Simulation summary

formula	space group	system	functional	remark	result
orthorhombic ScAlSn	Cmcm, No. 63	-	DFT (r2SCAN)	-	absorption cross section per unit volume of a small sphere in water from 400 to 700 nm 14 μm²/μm³; absorption cross section per unit volume of a small sphere in water from 700 to 1350 nm 4.7 μm²/μm³
trigonal LaMgPt<sub>2</sub>Ga<sub>2</sub>	P-3m1, No. 164	-	DFT (r2SCAN)	-	elastic tensor component C<sub>11</sub> 187 GPa; elastic tensor component C<sub>12</sub> 108 GPa; elastic tensor component C<sub>13</sub> 71.1 GPa; elastic tensor component C<sub>33</sub> 126 GPa; elastic tensor component C<sub>44</sub> 13.2 GPa; elastic tensor component C<sub>14</sub> 10.7 GPa
cubic ZrNiCuAl	F-43m, No. 216	-	DFT (r2SCAN)	-	shear modulus 55.6 GPa; elastic modulus (E) 149 GPa; Poisson's coefficient ν 0.34; crystallographic density D<sub>x</sub> 6.90 g/cm³; bulk modulus of elasticity 154 GPa; universal anisotropy index A^U 0.26
triclinic RbNaSiS<sub>3</sub>	P-1, No. 2	-	r2SCAN+rVV10	-	effective mass of electrons 1.40 m_0
monoclinic PrCrO<sub>4</sub>Cl	C2/m, No. 12	-	DFT (r2SCAN)	4f levels left out	computed E<sub>g</sub>^dir 2.17 eV
orthorhombic NaB<sub>3</sub>O<sub>5</sub> (sodium triborate)	Pna2<sub>1</sub>, No. 33	-	DFT (r2SCAN)	-	effective mass of electrons 0.58 m_0
triclinic Mn<sub>3</sub>S<sub>4</sub>	P-1, No. 2	-	DFT (r2SCAN)	-	volume 18 A^3/atom
rhombohedral Mg<sub>2</sub>Ir<sub>3</sub>Ga<sub>2</sub>	R-3m, No. 166	-	DFT (r2SCAN)	-	average net Bader charge per Mg atom 1.58 e; average net Bader charge per Ir atom -1.43 e; average net Bader charge per Ga atom 0.56 e
KCdNpBr6	P-31c	-	r2SCAN+U	-	computed E<sub>g</sub>^dir 2.57 eV; computed band gap with SOC 2.25 eV
cubic perovskite SrTaO<sub>3</sub>	-	-	DFT (r2SCAN)	-	absorption cross section per unit volume of a small sphere in water from 400 to 700 nm 35 μm²/μm³; absorption cross section per unit volume of a small sphere in water from 700 to 1350 nm 34 μm²/μm³
tetragonal LaCuAl<sub>3</sub>	I4mm, No. 107	-	DFT (r2SCAN)	-	absorption cross section per unit volume of a small sphere in water from 400 to 700 nm 13 μm²/μm³; absorption cross section per unit volume of a small sphere in water from 700 to 1350 nm 4.5 μm²/μm³
Na2UTiSe4	P2/m	-	DFT (r2SCAN)	-	valence-band effective DOS at 300 K 5.3e+20 per cm³; valence-band separation E<sub>v1</sub> − E<sub>v2</sub> within the VBM spin channel 0.00 eV; energy distance to the opposite-spin VBM 1.55 eV
tetragonal Cu[B(OH)<sub>4</sub>]Cl	P4/n, No. 85	-	DFT (r2SCAN)	-	in-plane (ab) electron effective mass 22 m_0
YbPO4	I41/amd	-	DFT (r2SCAN)	-	μ_Yb 0.97 μB
tetragonal SrAu<sub>9</sub>Zn<sub>2</sub>	I4<sub>1</sub>/amd, No. 141	-	DFT (r2SCAN)	-	E<sub>form</sub> -0.3 eV atom⁻¹
monoclinic Li<sub>3</sub>MnSbO<sub>6</sub>	C2, No. 5	121Sb Mössbauer spectrum	DFT (r2SCAN)	-	Sb Mössbauer isomer shift with respect to InSb 7.64 mm/s; antimony nuclear quadrupole coupling e²Qq -2.88 mm/s; V<sub>zz</sub>(Sb) 6.56 ×10²¹ V/m²; (V<sub>xx</sub> − V<sub>yy</sub>)/V<sub>zz</sub> at the Sb site 0.72
tetragonal Cu<sub>2</sub>IrIn	P4/mmm, No. 123	-	DFT (r2SCAN)	-	magnitude of C<sub>Q</sub>(In) 235 MHz; highest In NQR frequency 39.2 MHz
Y2W2O7(TeO3)2	P-1	-	DFT (r2SCAN)	-	electron effective mass at 3° from [101] 3.2 m_0; effective mass m<sub>n</sub>* for electrons 25° away from the a axis 13 m_0; electron effective mass m<sub>e</sub>* along the b direction 37 m_0
triclinic RbTi<sub>2</sub>Cl<sub>8</sub>	P-1, No. 2	-	r2SCAN+U+rVV10	-	μ_Ti 0.43 μB
monoclinic C<sub>7</sub>H<sub>9</sub>NOS	P2<sub>1</sub>/c, No. 14	-	r2SCAN+rVV10	-	computed band gap E<sub>g</sub> 3.8 eV
rubidium nickel rhodium bromide RbNiRhBr6	P312, no. 149	-	r2SCAN+U+rVV10	-	electron density-of-states effective mass 9.9 m_0; 300 K effective density of conduction-band states N<sub>C</sub> 7.8e+20 per cm³; splitting between the lowest CB and the next like-spin CB 0.00 eV; energy distance to the bottom of the conduction band of opposite spin 0.02 eV; effective hole mass 12 m_0; hole density-of-states effective mass 12 m_0
MgZnSe2	Pna21	-	r2SCAN+rVV10	-	V<sub>zz</sub>(Mg) 0.115 ×10²¹ V/m²; (V<sub>xx</sub> − V<sub>yy</sub>)/V<sub>zz</sub> at the Mg site 0.76; magnitude of C<sub>Q</sub>(Mg) 0.554 MHz; highest Mg NQR frequency 0.152 MHz; V<sub>zz</sub>(Zn) 0.125 ×10²¹ V/m²; (V<sub>xx</sub> − V<sub>yy</sub>)/V<sub>zz</sub> at the Zn site 0.43
monoclinic Sc<sub>2</sub>ZrTe<sub>4</sub>	C2/m, No. 12	-	r2SCAN+rVV10	-	n(Sc 3d) per atom summed over filled states 1.8; occupied Sc 3d band centre relative to E<sub>F</sub> -2.76 eV; n(Zr 4d) per atom summed over filled states 3.1; occupied Zr 4d band centre relative to E<sub>F</sub> -2.83 eV; n(Te 5s) per atom summed over filled states 1.7; occupied Te 5s band centre relative to E<sub>F</sub> -11.89 eV
Y2CuGa5	I4mm	-	DFT (r2SCAN)	-	absorption cross section per unit volume of a small sphere in water from 400 to 700 nm 11 μm²/μm³; absorption cross section per unit volume of a small sphere in water from 700 to 1350 nm 3.1 μm²/μm³